Calculations on Ga in Im-3m with DFT-LDA (remark: doubtful: it includes the strain energy of another functional's geometry) yield an energy relative to the Pa-3 structure of 0.39 meV/atom.
Calculations on Mo5W4Al in P4/mmm with GGA-PBEsol yield a bulk modulus of 264 GPa.
Calculations on Sc2PAs in R-3m with r²SCAN yield a volume of 19.7 Å³/atom.
With r²SCAN, we obtain for ordered Mg₀.₅Hg₀.₅PbAs₂ in I4̄, No. 82 ((001) in-plane biaxial strain of +1%, no out-of-plane cell relaxation) an energy relative to the unstrained cell of 1.832 meV/atom and a mean in-plane stress, positive in tension of 0.993 GPa.
With r2SCAN+SOC, we obtain for AgW in Pm3̄m, No. 221 (external pressure of 3 GPa) a density of states within about 0.2 eV of the Fermi level of 1.164 states/eV per atom and a mean Fermi velocity of 3.651 10⁵ m/s.
With PET-OMAD-S (machine-learned potential), we obtain for Bi₂ClS₄Sc in C2/m, No. 12 a lowest optical phonon at the zone centre (negative if imaginary) of 40.31 cm⁻¹.
With r²SCAN, we obtain for Br₂Cl₄K₂Mn in I4/mmm, No. 139 (under uniaxial strain of -1.2% in the [001] direction) (remark: doubtful) a hole mass (harmonic mean over directions) of 1.163 m_e.
Calculations on ordered Mg₀.₁₂₅Hg₀.₈₇₅S₀.₆₂₅Se₀.₃₇₅ in P3m1, No. 156 with SevenNet-0 (machine-learned potential) yield a lowest optical phonon at the zone centre (negative if imaginary) of 12.63 cm⁻¹.
With BEEF-vdW, we obtain for ILiO₂ in P4₂/ncm, No. 138 a hole mass (harmonic mean over directions) of 0.898 m_e.
Calculations on Fe₂MnPd in Fm3̄m, No. 225 with GGA-PBEsol yield a density of states within about 0.2 eV of the Fermi level of 1.445 states/eV per atom, a mean Fermi velocity of 1.816 10⁵ m/s, a spin polarisation near the Fermi level of -5.00 %, a shear modulus (Hill average) of 63.55 GPa, a Young's modulus (Hill average) of 167.4 GPa and an elastic constant C11 of 202.7 GPa.
With r2SCAN+D3(BJ), we obtain for MgS₃Sn in R3̄, No. 148 a formation energy of -1.01 eV/atom.
Calculations on GaMnRuZn in F4̄3m, No. 216 (noncollinear tetrahedral spin configuration) with optB86b-vdW yield a density of states within about 0.4 eV of the Fermi level of 0.779 states/eV per atom, a largest spin moment on one atom of 2.803 μB and an energy relative to the parallel start of 199.6 meV per Mn atom.
Calculations on F₁₂FeGe₂Mn₃ in C2, No. 5 with LDA+U yield a net magnetic moment of 1.06 μB/atom.
With WC, we obtain for Au₄CuGa₂Zn in P4/mmm, No. 123 a computed band gap of 0.00 eV.
Calculations on Ag₂AlCuSe₄ in I4̄, No. 82 with PET-MAD-S 1.6 (machine-learned potential) yield a volume of 23.8 Å³/atom.
With r²SCAN, we obtain for Al₂Ti₅V in R3̄m, No. 166 (remark: doubtful) a formation energy of -0.26 eV/atom.
Calculations on Cd5ZnS3Te3 in Cm with HSE yield a computed band gap of 1.53 eV.
With GGA-PBEsol, we obtain for MgMn4Se2Te3 in I-4m2 (spins alternating (100) planes) a computed band gap of 0.71 eV.
Calculations on InPd₃Sn₂ in P6̄m2, No. 187 with SOGGA11 yield a computed band gap of 0.00 eV.
With HSE, we obtain for CaKO₄P in P2₁/c, No. 14 a computed smallest direct gap of 6.008 eV.
With r²SCAN, we obtain for Au₅BiCu₄ in P3m1, No. 156 a density of 13.89 g/cm³, a mean distance to the nearest neighbour of 2.620 Å, a lattice constant a of 4.291 Å, a lattice constant c of 10.86 Å and a mean distance from the Cu site to its first shell of neighbours of 2.691 Å.
With rev-vdW-DF2, we obtain for Fe₃MnNi₃Pd in Imm2, No. 44 a computed band gap of 0.00 eV.
Calculations on C₁₄N₂H₆SeS in P1, No. 1 (external pressure of 3 GPa) with rVV10 (remark: without LO-TO splitting) yield a highest zone-center phonon frequency of 3185 cm-1.
With r²SCAN, we obtain for La₂O₁₂Sr₂W₂Zn in R3̄, No. 148 (lattice parameters set to Ba₂La₂ZnW₂O₁₂ values) a computed band gap of 3.58 eV.
Calculations on In₆S₂Se₃ in R3̄m, No. 166 with r²SCAN yield a lattice constant a of 4.013 Å, a lattice constant c of 61.15 Å, a density of 5.782 g/cm³ and a mean distance to the nearest neighbour of 2.805 Å.
With MS-B86bl, we obtain for Al₄AuGe₂Sc₂ in I4/mmm, No. 139 a density of states within about 0.2 eV of the Fermi level of 0.409 states/eV per atom.
With r2SCAN+rVV10, we obtain for AlCo₃Nb₂ in P4/mmm, No. 123 a computed band gap of 0.00 eV.
Calculations on CoPtSi₂Ti₂ in R3m, No. 160 (lattice parameters set to Ti₂CoNiSi₂ values) with HSE yield a density of states within about 0.2 eV of the Fermi level of 0.387 states/eV per atom.
With vdW-DF2, we obtain for Mn₂SiV in P4/mmm, No. 123 (under biaxial strain of +1.5% in the (001) plane) a net magnetic moment of 0.23 μB/atom.
With GGA-PBEsol, we obtain for Au₆CrIn in P4/mmm, No. 123 (ferromagnetic (110) sheets with alternating magnetization) a net magnetic moment of 0.00 μB/atom.
With r²SCAN, we obtain for MgMnRu₂ in R3̄m, No. 166 a density of states within about 0.4 eV of the Fermi level of 0.987 states/eV per atom, a shear modulus (Hill average) of 70.58 GPa, a Young's modulus (Hill average) of 185.5 GPa, an elastic constant C11 of 287.1 GPa, an elastic constant C12 of 119.2 GPa and an elastic constant C13 of 90.49 GPa.
With rVV10, we obtain for CFN in I4mm (remark: doubtful) a hole mass (harmonic mean over directions) of 3.694 m_e.